[HSE] InGaZnO4 [P2/m], N on O's site next to N on O's site, Ga and Zn ordered in rows, charge +1, spin 1/2, on the O site with 2 Ga and 2 Zn at a mean 1.99 Å and the O site with 2 Ga and 2 Zn at a mean 1.99 Å, about C2h symmetry, nucleus: N with 1 N at 1.39 Å, 1 Ga at 1.85 Å and 2 Zn at 2.27 to 2.29 Å, part of the defect and with the most spin, mean of 2 alike (remark: the sign means little, as η is near 1): e²Qq/h (¹⁴N) = -3.32 MHz, quadrupole asymmetry parameter = 0.97
[rev-vdW-DF2] hydroxylated m-HfO₂(-111) with 2.3 terminal and 2.3 bridging OH groups per nm², band of the Si-O stretch of O bonded to two Hf and Si (one mode per cell) at the reacting site after the step O-H* + SiMe3(NMe2) → O-SiMe3* + HNMe2, cell covering 1.3 square nanometres (remark: the product may have lower forms): bond length averaged over the stretching bonds = 1.677 angstrom
[rev-vdW-DF2] C₂H₅ surface species on C54-TiSi₂(131) with Si and Ti in the outermost layer (axis lengths a < b < c) (remark: this method missed its lab check): formation energy with CH₄(g) and H₂(g) as reference states = 0.62 eV
[rev-vdW-DF2] reaction Rh(CH2CHCHCH2)(Cp)* → Rh(cyclo[CCHCHCHCH])(CH2CHCHCH2)* + H* on Rh(111) precovered with 12.7 H per nm², 1.57 nm² of surface per periodic cell (remark: this method missed its lab check on clean surfaces' barriers; an adsorbate's ring lies on the surface, and has nearly left its metal; an adsorbed state may be short-lived; the barrier may be too high, as the path starts above the reactants' lowest state): transition-state energy relative to the adsorbed reactant = 1.47 eV
[HISS] InP, substitutional Bi impurity at the In site, total spin moment of 1 μB in the +1 charge state and 0 μB in the 0 charge state (remark: such values missed their lab check): emission FWHM at 0 K for electron capture in charge state +1 = 0.16 eV, photoluminescence linewidth at 0 K for recombination of a valence-band hole with the defect in charge state 0 = 0.15 eV
[r²SCAN+rVV10] Pca21 HfO₂ with S replacing 1.56% of the anions, fully relaxed Hf₃₂O₆₃S supercell: average Born effective charge of Hf = 5.21 e, average Born effective charge of O = -2.62 e, average Born effective charge of S = -1.84 e
[DD-RSH-CAM] ordered GeSe₀.₂₅S₀.₇₅ [P-1, No. 2], substitutional vanadium impurity at the Ge site, atomically ordered alloy, substitution at the 2i Wyckoff site, 3 neighbouring S atoms, average site–S distance 2.44 Å: d_NN(V–S) at q = 0 = 2.49 angstrom, vanadium displacement from the lattice site in the 0 charge state = 0.71 angstrom
[GGA-PBEsol] grain boundary diffusion of Bi along the Σ5 (210)[001] symmetric tilt grain boundary in fcc Cu (remark: the same calculation in r2SCAN missed its lab check; may depend on the cell's width): barrier to bismuth migration by an interstitial or interstitialcy mechanism along [001] = 1.34 eV, barrier to bismuth migration by an interstitial or interstitialcy mechanism along [1-20] = 1.34 eV
[r²SCAN] amorphous oxide of Ga and Zn in the atomic ratio 1:1, O atom (bonded to 2 Ga and 1 Zn; 3.23 Å from the defect) at interstitial H (charge +1; as a hydroxyl; nearest metals Ga at 2.4 Å, Zn at 2.6 Å, Ga at 2.7 Å, Zn at 2.9 Å and Ga at 3.1 Å) (remark: such values missed their lab check; a learned potential made the glass): ¹⁷O QCC (C_Q) = 4.81 MHz, η (EFG) = 0.28
[HSE] AlN, H interstitial complexed with a substitutional Ti impurity at the Al site, charge -1, spin 1/2, about Cs symmetry, nucleus: Ti with 1 H at 1.73 Å and 4 N at 1.99 to 2.13 Å, part of the defect and with the most spin: atomic spin population (Voronoi partitioning) = 0.840 electrons, atomic s spin population ρ_s (PAW sphere) = 0.007 electrons, l = 1 component of the spin population in the atom's PAW sphere = 0.007 electrons, N_d↑ − N_d↓ in the atom's PAW sphere = 0.818 electrons
[HSE] cubic Y₂O₃ [Ia-3, No. 206], H interstitial complexed with a substitutional N impurity at the O site, charge -1, spin 1/2, about C1 symmetry, nucleus: Y with 6 O at 2.24 to 2.39 Å, 3.78 Å from the atom with the most spin (remark: hardly checked against measurements for such a metal; this charge is never the stable one; the orbital term is left out, and may be large; the isotropic part lacks core polarization): smallest-magnitude principal value of the ⁸⁹Y hyperfine tensor = -22.1 MHz, ⁸⁹Y HFC principal value (middle in magnitude) = -23.3 MHz, largest-magnitude principal component of A(⁸⁹Y) = -31.3 MHz
[ωB97X-D3(BJ)] gaseous Cr(OAc)3⁺, triplet, cation of: tris(acetato)chromium: shortest center-to-ligand Cr-O distance = 1.853 angstrom, max. central atom-ligand distance d(Cr-O) = 2.002 angstrom, smallest O–Cr–O bond angle = 67 deg, maximum bond angle θ(O-Cr-O) = 164 deg
[r²SCAN+rVV10] clean m-WO₃(001), etch step SF4(g) → F (on 1 W) + SF3 (on 1 O) (SF4 breaking its S-F bond), simulation cell with a 1.08 nm² cross-section parallel to the surface (remark: not checked against measurements): binding energy of the reactant on the surface before reaction (negative if bound) = -1.02 eV, E(product) − E(separated reactants) = -0.41 eV
[DD-PBE0] H interstitial in amorphous In-Zn-O (In:Zn = 2:1), averaged over samples, E_F at the CBM, relative to ½H₂ (remark: a learned potential made the glass; the activation energy is too high, to judge by measurements): formation plus migration energy for long-range diffusion, from the lowest-energy site, charge state +1 = 0.03 eV
[r²SCAN with HSE06 band edges] ordered Mg₀.₂₅Zn₀.₇₅Se [P-43m, No. 215], substitutional Cu impurity at the Mg site, ordered phase of the alloy (remark: such peaks were too low in GaN; this method missed its lab check on levels): emission peak energy for radiative electron capture in charge state 0 = 1.41 eV
[r²SCAN+rVV10] short-circuited capacitor of tetragonal P4mm PbTiO₃ (001) between a SrO-terminated SrRuO₃(001) bottom electrode and an Au(001) top electrode, TiO₂-ended film 17 cation planes thick, cubic perovskite SrRuO₃ and fcc Au in-plane matched to the film, abrupt single-domain, down-polarized state reached by spontaneous switching from up (remark: not checked against measurements; the top electrode is strained by up to 5.7%): perpendicular strain ε_⊥ at the centre of the film, measured from bulk with the same in-plane lattice = -3.2 %